Q: What does r2SCAN give for TbReB4 (Pbam)?
A: The elastic stiffness C44 is 201 GPa, the elastic stiffness C55 is 205 GPa and the elastic stiffness C66 is 224 GPa.

Task: estimate the r2SCAN result for Cu3Si (P63/mmc).
Answer: Cu 3d contribution to N(EF) in states per eV per Cu atom 0.11 and Si 3p contribution to N(EF) in states per eV per Si atom 0.44